compound & space group & method & m*$_{DOS}$ (electrons) [m_e] & N$_{c}$ at room temperature [cm^-3] & energy distance to the next-lowest conduction band with the same spin orientation [eV] & hole mass [m_e] & hole DOS mass m$_{dh}$ [m_e] & valence band effective density of states N$_{v}$ at room temperature [cm^-3] \\
\hline
CsRb$_{2}$MnO$_{4}$ & I-42m & r2SCAN+U & 9.5 & 7.4e+20 & 0.00 & 14 & 16 & 1.6e+21 \\